Computed values

[HSEsol] CsAgBr₂, (100) film, thickness of about 10 Å, with substitution of the outermost Ag by Li: calculated band gap = 3.96 eV